Relaxed structures from a DFT study of the reaction Bi(CH3)3(g) → Bi(CH3)2* + CH3* (dissociative adsorption; Bi(CH3)2 goes to the In atom and CH3 to the P atom) at the two atoms of one dimer (bare In and bare P) on clean InP(001)-2×4 with mixed dimers

They can include metastable forms, forms that only their symmetry keeps from distorting, and reference structures, such as a clean host or a free molecule. Many lattices were held, and may come from another functional. Learned potentials proposed many of the starting structures, and made any amorphous part.

A slab (1 Bi, 3 C, 33 H, 50 In and 50 P atoms), relaxed in r2SCAN+rVV10 with the first 56 atoms held:
137
Lattice="16.6476 0 0 0 16.6476 0 0 0 27.5" pbc="T T F"
H 0.994 0 6
H 3.168 0 6
H 7.33 0 6
H 9.317 0 6
H 11.492 0 6
H 15.654 0 6
H 3.168 4.162 6
H 5.155 4.162 6
H 7.33 4.162 6
H 11.492 4.162 6
H 13.479 4.162 6
H 15.654 4.162 6
H 0.994 8.324 6
H 3.168 8.324 6
H 7.33 8.324 6
H 9.317 8.324 6
H 11.492 8.324 6
H 15.654 8.324 6
H 3.168 12.486 6
H 5.155 12.486 6
H 7.33 12.486 6
H 11.492 12.486 6
H 13.479 12.486 6
H 15.654 12.486 6
P 2.081 0 6.929
P 6.243 0 6.929
P 10.405 0 6.929
P 14.567 0 6.929
P 2.081 4.162 6.929
P 6.243 4.162 6.929
P 10.405 4.162 6.929
P 14.567 4.162 6.929
P 2.081 8.324 6.929
P 6.243 8.324 6.929
P 10.405 8.324 6.929
P 14.567 8.324 6.929
P 2.081 12.486 6.929
P 6.243 12.486 6.929
P 10.405 12.486 6.929
P 14.567 12.486 6.929
In 2.081 2.081 8.4
In 6.243 2.081 8.4
In 10.405 2.081 8.4
In 14.567 2.081 8.4
In 2.081 6.243 8.4
In 6.243 6.243 8.4
In 10.405 6.243 8.4
In 14.567 6.243 8.4
In 2.081 10.405 8.4
In 6.243 10.405 8.4
In 10.405 10.405 8.4
In 14.567 10.405 8.4
In 2.081 14.567 8.4
In 6.243 14.567 8.4
In 10.405 14.567 8.4
In 14.567 14.567 8.4
P 4.173 2.069 9.85
P 12.514 2.069 9.848
P 8.343 6.204 9.835
P 4.172 10.396 9.846
P 12.515 10.393 9.846
P 8.343 14.525 9.836
P 0.024 2.113 9.927
P 8.345 2.144 9.872
P 0.024 6.207 9.945
P 4.172 6.25 9.859
P 12.516 6.258 9.86
P 0.023 10.433 9.927
P 8.345 10.471 9.873
P 0.024 14.531 9.945
P 4.174 14.571 9.862
P 12.515 14.578 9.862
In 8.379 16.64 11.25
In 4.23 0.006 11.306
In 12.639 0.012 11.309
In 4.206 4.15 11.327
In 12.51 4.153 11.319
In 4.212 8.335 11.302
In 8.378 8.317 11.253
In 12.643 8.339 11.309
In 4.215 12.47 11.332
In 12.503 12.472 11.323
In 0.055 0.009 11.419
In 8.411 4.204 11.394
In 0.054 8.329 11.427
In 8.412 12.527 11.401
In 0.097 4.149 11.501
In 0.093 12.47 11.496
P 6.303 8.252 12.703
P 10.498 8.263 12.662
P 6.319 16.573 12.724
P 10.492 16.58 12.67
P 6.312 4.205 12.83
P 6.315 12.529 12.846
P 2.184 0.059 12.934
P 14.563 4.105 12.942
P 10.459 4.211 12.877
P 2.182 8.376 12.94
P 14.562 12.421 12.941
P 10.458 12.533 12.89
P 14.629 0.056 12.989
P 2.209 4.116 13.011
P 14.628 8.376 12.992
P 2.206 12.426 13.006
In 13.56 6.248 13.948
In 3.217 14.589 13.942
In 13.578 14.569 13.938
In 3.248 6.273 13.963
In 3.437 2.059 14.128
In 13.352 2.07 14.132
In 3.443 10.37 14.138
In 13.346 10.387 14.14
In 6.471 2.025 14.177
In 10.314 2.002 14.167
In 6.489 10.332 14.167
In 10.299 10.317 14.173
In 6.088 6.274 14.433
In 10.731 6.309 14.426
In 6.035 14.587 14.464
In 10.761 14.626 14.451
In 8.391 15.77 15.486
In 8.413 7.376 15.608
P 8.394 1.668 15.839
P 8.389 9.958 15.842
H 5.667 8.91 18.214
H 4.985 7.263 18.297
Bi 7.758 7.103 18.597
C 5.685 7.963 18.753
H 6.697 4.607 19.286
H 5.44 8.117 19.804
C 7.347 5.274 19.852
H 8.696 9.404 19.859
H 8.29 4.774 20.07
C 8.658 8.378 20.224
H 9.662 8.021 20.447
H 6.859 5.594 20.773
H 8.022 8.307 21.107

A slab (1 Bi, 3 C, 33 H, 50 In and 50 P atoms), relaxed in r2SCAN+rVV10 with the first 56 atoms held:
137
Lattice="16.6476 0 0 0 16.6476 0 0 0 27.5" pbc="T T F"
H 0.994 0 6
H 3.168 0 6
H 7.33 0 6
H 9.317 0 6
H 11.492 0 6
H 15.654 0 6
H 3.168 4.162 6
H 5.155 4.162 6
H 7.33 4.162 6
H 11.492 4.162 6
H 13.479 4.162 6
H 15.654 4.162 6
H 0.994 8.324 6
H 3.168 8.324 6
H 7.33 8.324 6
H 9.317 8.324 6
H 11.492 8.324 6
H 15.654 8.324 6
H 3.168 12.486 6
H 5.155 12.486 6
H 7.33 12.486 6
H 11.492 12.486 6
H 13.479 12.486 6
H 15.654 12.486 6
P 2.081 0 6.929
P 6.243 0 6.929
P 10.405 0 6.929
P 14.567 0 6.929
P 2.081 4.162 6.929
P 6.243 4.162 6.929
P 10.405 4.162 6.929
P 14.567 4.162 6.929
P 2.081 8.324 6.929
P 6.243 8.324 6.929
P 10.405 8.324 6.929
P 14.567 8.324 6.929
P 2.081 12.486 6.929
P 6.243 12.486 6.929
P 10.405 12.486 6.929
P 14.567 12.486 6.929
In 2.081 2.081 8.4
In 6.243 2.081 8.4
In 10.405 2.081 8.4
In 14.567 2.081 8.4
In 2.081 6.243 8.4
In 6.243 6.243 8.4
In 10.405 6.243 8.4
In 14.567 6.243 8.4
In 2.081 10.405 8.4
In 6.243 10.405 8.4
In 10.405 10.405 8.4
In 14.567 10.405 8.4
In 2.081 14.567 8.4
In 6.243 14.567 8.4
In 10.405 14.567 8.4
In 14.567 14.567 8.4
P 12.514 2.075 9.849
P 8.343 6.198 9.833
P 8.343 14.524 9.836
P 0.024 2.121 9.931
P 4.173 2.074 9.851
P 8.345 2.142 9.87
P 0.024 6.204 9.949
P 4.172 6.248 9.855
P 12.515 6.253 9.855
P 0.023 10.428 9.928
P 4.173 10.39 9.854
P 12.515 10.388 9.853
P 8.344 10.466 9.87
P 0.024 14.536 9.945
P 4.172 14.578 9.859
P 12.517 14.587 9.859
In 8.375 8.312 11.248
In 8.378 16.64 11.249
In 4.229 0.012 11.306
In 12.641 0.019 11.309
In 4.203 4.157 11.334
In 12.512 4.159 11.328
In 4.228 8.319 11.308
In 12.635 8.321 11.311
In 4.218 12.479 11.32
In 12.503 12.483 11.31
In 0.054 0.015 11.42
In 8.408 4.199 11.396
In 0.054 8.325 11.431
In 8.411 12.521 11.391
In 0.092 4.152 11.524
In 0.095 12.471 11.482
P 6.321 8.218 12.712
P 10.485 8.234 12.658
P 6.318 16.58 12.723
P 10.493 16.589 12.667
P 6.311 4.216 12.832
P 6.318 12.542 12.833
P 2.184 0.06 12.935
P 10.457 4.226 12.878
P 2.188 8.321 12.941
P 14.569 12.441 12.935
P 10.457 12.551 12.875
P 14.63 0.06 12.99
P 2.218 4.137 13.02
P 14.55 4.13 12.957
P 14.622 8.32 12.995
P 2.201 12.445 13
In 13.574 14.583 13.949
In 13.457 6.23 14.031
In 3.341 6.254 14.04
In 3.225 14.602 13.954
In 3.43 2.072 14.119
In 13.352 2.085 14.125
In 6.314 10.327 14.117
In 10.473 10.315 14.113
In 3.36 10.35 14.062
In 13.427 10.367 14.056
In 6.454 2.037 14.177
In 10.315 2.015 14.165
In 10.757 14.637 14.443
In 6.24 6.27 14.488
In 10.565 6.322 14.47
In 6.042 14.595 14.457
In 8.392 15.79 15.478
P 8.393 9.762 15.577
P 8.39 1.677 15.828
In 8.41 7.12 16.139
H 8.447 11.849 16.89
C 8.386 10.784 17.127
H 7.465 10.599 17.684
H 9.234 10.51 17.758
H 6.842 4.56 17.935
H 5.428 6.936 18.123
H 8.437 4.065 18.557
H 5.863 8.56 18.725
C 7.547 4.66 18.761
C 5.927 7.489 18.92
Bi 8.115 6.851 19.007
H 7.083 4.326 19.691
H 5.462 7.265 19.882

A slab (1 Bi, 3 C, 33 H, 50 In and 50 P atoms), relaxed in r2SCAN+rVV10 with the first 56 atoms held:
137
Lattice="16.6476 0 0 0 16.6476 0 0 0 27.5" pbc="T T F"
H 0.994 0 6
H 3.168 0 6
H 7.33 0 6
H 9.317 0 6
H 11.492 0 6
H 15.654 0 6
H 3.168 4.162 6
H 5.155 4.162 6
H 7.33 4.162 6
H 11.492 4.162 6
H 13.479 4.162 6
H 15.654 4.162 6
H 0.994 8.324 6
H 3.168 8.324 6
H 7.33 8.324 6
H 9.317 8.324 6
H 11.492 8.324 6
H 15.654 8.324 6
H 3.168 12.486 6
H 5.155 12.486 6
H 7.33 12.486 6
H 11.492 12.486 6
H 13.479 12.486 6
H 15.654 12.486 6
P 2.081 0 6.929
P 6.243 0 6.929
P 10.405 0 6.929
P 14.567 0 6.929
P 2.081 4.162 6.929
P 6.243 4.162 6.929
P 10.405 4.162 6.929
P 14.567 4.162 6.929
P 2.081 8.324 6.929
P 6.243 8.324 6.929
P 10.405 8.324 6.929
P 14.567 8.324 6.929
P 2.081 12.486 6.929
P 6.243 12.486 6.929
P 10.405 12.486 6.929
P 14.567 12.486 6.929
In 2.081 2.081 8.4
In 6.243 2.081 8.4
In 10.405 2.081 8.4
In 14.567 2.081 8.4
In 2.081 6.243 8.4
In 6.243 6.243 8.4
In 10.405 6.243 8.4
In 14.567 6.243 8.4
In 2.081 10.405 8.4
In 6.243 10.405 8.4
In 10.405 10.405 8.4
In 14.567 10.405 8.4
In 2.081 14.567 8.4
In 6.243 14.567 8.4
In 10.405 14.567 8.4
In 14.567 14.567 8.4
P 4.173 2.069 9.85
P 12.514 2.068 9.847
P 8.343 6.202 9.834
P 4.172 10.395 9.846
P 12.516 10.394 9.845
P 8.343 14.524 9.836
P 0.024 2.114 9.928
P 8.344 2.143 9.871
P 0.024 6.209 9.946
P 4.173 6.25 9.86
P 12.516 6.258 9.859
P 0.023 10.432 9.927
P 8.344 10.471 9.873
P 0.024 14.531 9.946
P 4.174 14.57 9.863
P 12.515 14.578 9.862
In 8.379 16.638 11.249
In 4.229 0.006 11.305
In 12.638 0.011 11.308
In 4.21 4.149 11.328
In 12.511 4.153 11.316
In 4.213 8.334 11.302
In 8.377 8.315 11.251
In 12.649 8.339 11.306
In 4.214 12.468 11.333
In 12.504 12.472 11.322
In 0.053 0.008 11.42
In 8.409 4.201 11.392
In 0.053 8.329 11.429
In 8.411 12.528 11.402
In 0.093 4.151 11.501
In 0.092 12.469 11.497
P 6.305 8.249 12.706
P 10.5 8.26 12.653
P 6.319 16.568 12.723
P 10.492 16.574 12.67
P 6.315 4.207 12.835
P 6.315 12.523 12.847
P 2.184 0.058 12.934
P 14.561 4.11 12.944
P 10.458 4.208 12.871
P 2.182 8.374 12.94
P 14.562 12.421 12.941
P 10.458 12.525 12.888
P 14.628 0.054 12.989
P 2.209 4.114 13.009
P 14.627 8.37 12.995
P 2.205 12.424 13.006
In 3.215 14.587 13.942
In 13.576 14.568 13.941
In 13.542 6.247 13.957
In 3.246 6.269 13.96
In 3.437 2.058 14.13
In 13.353 2.073 14.125
In 3.446 10.368 14.139
In 13.343 10.383 14.133
In 6.474 2.022 14.172
In 10.319 1.999 14.163
In 6.493 10.328 14.173
In 10.299 10.308 14.172
In 6.085 6.277 14.439
In 10.703 6.31 14.414
In 10.757 14.614 14.449
In 6.032 14.581 14.463
In 8.39 15.76 15.482
In 8.397 7.387 15.631
P 8.398 1.657 15.83
P 8.396 9.962 15.851
H 7.397 3.88 18.457
H 9.169 3.858 18.546
Bi 8.305 6.522 18.585
C 8.266 4.306 18.958
H 5.612 6.627 19.343
C 6.502 7 19.849
H 10.798 6.574 19.859
H 8.209 4.143 20.034
H 6.432 8.08 19.975
C 9.843 7 20.165
H 9.931 8.08 20.268
H 6.623 6.511 20.816
H 9.51 6.552 21.101

A slab (1 Bi, 3 C, 33 H, 50 In and 50 P atoms), relaxed in r2SCAN+rVV10 with the first 56 atoms held:
137
Lattice="16.6476 0 0 0 16.6476 0 0 0 27.5" pbc="T T F"
H 0.994 0 6
H 3.168 0 6
H 7.33 0 6
H 9.317 0 6
H 11.492 0 6
H 15.654 0 6
H 3.168 4.162 6
H 5.155 4.162 6
H 7.33 4.162 6
H 11.492 4.162 6
H 13.479 4.162 6
H 15.654 4.162 6
H 0.994 8.324 6
H 3.168 8.324 6
H 7.33 8.324 6
H 9.317 8.324 6
H 11.492 8.324 6
H 15.654 8.324 6
H 3.168 12.486 6
H 5.155 12.486 6
H 7.33 12.486 6
H 11.492 12.486 6
H 13.479 12.486 6
H 15.654 12.486 6
P 2.081 0 6.929
P 6.243 0 6.929
P 10.405 0 6.929
P 14.567 0 6.929
P 2.081 4.162 6.929
P 6.243 4.162 6.929
P 10.405 4.162 6.929
P 14.567 4.162 6.929
P 2.081 8.324 6.929
P 6.243 8.324 6.929
P 10.405 8.324 6.929
P 14.567 8.324 6.929
P 2.081 12.486 6.929
P 6.243 12.486 6.929
P 10.405 12.486 6.929
P 14.567 12.486 6.929
In 2.081 2.081 8.4
In 6.243 2.081 8.4
In 10.405 2.081 8.4
In 14.567 2.081 8.4
In 2.081 6.243 8.4
In 6.243 6.243 8.4
In 10.405 6.243 8.4
In 14.567 6.243 8.4
In 2.081 10.405 8.4
In 6.243 10.405 8.4
In 10.405 10.405 8.4
In 14.567 10.405 8.4
In 2.081 14.567 8.4
In 6.243 14.567 8.4
In 10.405 14.567 8.4
In 14.567 14.567 8.4
P 12.514 2.067 9.847
P 8.343 6.202 9.834
P 4.172 10.395 9.846
P 12.516 10.394 9.845
P 8.343 14.526 9.836
P 0.024 2.114 9.928
P 4.173 2.069 9.85
P 8.344 2.145 9.871
P 0.024 6.209 9.945
P 4.172 6.25 9.859
P 12.516 6.258 9.859
P 0.023 10.433 9.927
P 8.344 10.473 9.872
P 0.024 14.531 9.946
P 4.174 14.571 9.863
P 12.515 14.578 9.862
In 8.376 8.318 11.248
In 8.379 16.641 11.249
In 4.23 0.006 11.306
In 12.636 0.01 11.31
In 4.208 4.151 11.328
In 12.511 4.152 11.316
In 4.211 8.334 11.302
In 12.648 8.34 11.305
In 4.214 12.468 11.333
In 12.504 12.472 11.323
In 0.054 0.009 11.42
In 8.409 4.202 11.395
In 0.054 8.33 11.429
In 8.411 12.53 11.402
In 0.096 4.151 11.501
In 0.093 12.469 11.497
P 6.304 8.251 12.703
P 10.499 8.263 12.651
P 6.319 16.572 12.725
P 10.491 16.578 12.672
P 6.312 4.204 12.834
P 6.316 12.525 12.848
P 2.184 0.057 12.934
P 14.562 4.11 12.942
P 10.459 4.209 12.873
P 2.182 8.372 12.941
P 14.562 12.419 12.942
P 10.457 12.53 12.889
P 14.628 0.052 12.99
P 2.21 4.118 13.009
P 14.626 8.37 12.994
P 2.205 12.425 13.006
In 3.216 14.587 13.943
In 13.576 14.565 13.942
In 13.545 6.247 13.954
In 3.253 6.27 13.967
In 3.434 2.057 14.126
In 13.356 2.072 14.123
In 3.443 10.368 14.137
In 13.342 10.381 14.134
In 6.466 2.023 14.179
In 10.322 2.002 14.168
In 6.489 10.328 14.173
In 10.299 10.311 14.171
In 6.095 6.276 14.435
In 10.707 6.314 14.414
In 6.034 14.584 14.462
In 10.758 14.62 14.45
In 8.39 15.761 15.49
In 8.403 7.411 15.619
P 8.396 1.663 15.835
P 8.395 9.977 15.854
H 6.64 3.901 17.6
H 9.761 3.84 17.952
H 5.526 5.208 18.108
C 6.431 4.655 18.361
Bi 8.174 6.076 18.412
C 9.7 4.479 18.833
H 10.665 4.942 19.037
H 6.334 4.185 19.34
H 9.36 3.902 19.693
C 7.884 6.745 20.554
H 6.89 7.18 20.65
H 8.642 7.486 20.807
H 7.978 5.867 21.193

A slab (1 Bi, 3 C, 33 H, 50 In and 50 P atoms), relaxed in r2SCAN+rVV10 with the first 56 atoms held:
137
Lattice="16.6476 0 0 0 16.6476 0 0 0 27.5" pbc="T T F"
H 0.994 0 6
H 3.168 0 6
H 7.33 0 6
H 9.317 0 6
H 11.492 0 6
H 15.654 0 6
H 3.168 4.162 6
H 5.155 4.162 6
H 7.33 4.162 6
H 11.492 4.162 6
H 13.479 4.162 6
H 15.654 4.162 6
H 0.994 8.324 6
H 3.168 8.324 6
H 7.33 8.324 6
H 9.317 8.324 6
H 11.492 8.324 6
H 15.654 8.324 6
H 3.168 12.486 6
H 5.155 12.486 6
H 7.33 12.486 6
H 11.492 12.486 6
H 13.479 12.486 6
H 15.654 12.486 6
P 2.081 0 6.929
P 6.243 0 6.929
P 10.405 0 6.929
P 14.567 0 6.929
P 2.081 4.162 6.929
P 6.243 4.162 6.929
P 10.405 4.162 6.929
P 14.567 4.162 6.929
P 2.081 8.324 6.929
P 6.243 8.324 6.929
P 10.405 8.324 6.929
P 14.567 8.324 6.929
P 2.081 12.486 6.929
P 6.243 12.486 6.929
P 10.405 12.486 6.929
P 14.567 12.486 6.929
In 2.081 2.081 8.4
In 6.243 2.081 8.4
In 10.405 2.081 8.4
In 14.567 2.081 8.4
In 2.081 6.243 8.4
In 6.243 6.243 8.4
In 10.405 6.243 8.4
In 14.567 6.243 8.4
In 2.081 10.405 8.4
In 6.243 10.405 8.4
In 10.405 10.405 8.4
In 14.567 10.405 8.4
In 2.081 14.567 8.4
In 6.243 14.567 8.4
In 10.405 14.567 8.4
In 14.567 14.567 8.4
P 4.173 2.068 9.849
P 12.515 2.067 9.845
P 8.342 6.204 9.836
P 12.515 10.393 9.847
P 8.342 14.527 9.836
P 0.022 2.112 9.925
P 8.343 2.146 9.871
P 0.023 6.207 9.945
P 4.173 6.248 9.862
P 12.516 6.257 9.858
P 0.023 10.435 9.926
P 4.174 10.391 9.85
P 8.344 10.473 9.873
P 0.025 14.533 9.944
P 4.173 14.571 9.862
P 12.515 14.579 9.86
In 8.379 16.641 11.25
In 4.227 0.006 11.306
In 12.638 0.011 11.308
In 4.21 4.145 11.33
In 12.511 4.151 11.315
In 4.231 8.329 11.308
In 8.376 8.32 11.25
In 12.648 8.336 11.306
In 4.214 12.469 11.332
In 12.505 12.476 11.321
In 0.053 0.008 11.421
In 8.404 4.205 11.396
In 0.049 8.33 11.422
In 8.41 12.531 11.402
In 0.084 4.147 11.497
In 0.097 12.473 11.494
P 6.32 8.245 12.73
P 10.499 8.259 12.658
P 6.317 16.572 12.722
P 10.493 16.576 12.669
P 6.31 4.211 12.844
P 6.314 12.532 12.844
P 2.183 0.058 12.934
P 14.557 4.107 12.944
P 10.458 4.202 12.864
P 2.181 8.386 12.929
P 14.568 12.431 12.934
P 10.458 12.537 12.883
P 14.628 0.056 12.988
P 2.198 4.098 13.001
P 14.626 8.37 12.994
P 2.206 12.429 13.006
In 3.195 6.265 13.936
In 3.218 14.591 13.946
In 13.577 14.571 13.942
In 13.553 6.246 13.962
In 3.44 2.051 14.142
In 13.348 2.069 14.128
In 3.439 10.375 14.141
In 13.346 10.395 14.116
In 6.481 2.022 14.173
In 10.318 1.999 14.164
In 6.477 10.345 14.18
In 10.321 10.319 14.166
In 10.719 6.295 14.418
In 6.001 6.259 14.474
In 6.037 14.588 14.465
In 10.759 14.621 14.451
In 8.361 7.422 15.485
In 8.394 15.768 15.488
P 8.401 1.663 15.833
P 8.402 9.973 15.835
Bi 11.437 8.427 17.712
H 9.635 6.271 18.122
H 13.108 6.213 18.287
H 8.775 7.82 18.425
C 9.698 7.257 18.587
C 12.963 7.155 18.818
H 13.911 7.691 18.879
H 10.457 10.602 19.203
C 11.328 9.969 19.373
H 12.233 10.578 19.371
H 9.864 7.146 19.66
H 12.582 6.96 19.821
H 11.233 9.443 20.324
